* trigonal CsTa(PO4)2 (P-3, no. 147): r²SCAN+rVV10 calculated band gap E_g 4.2 eV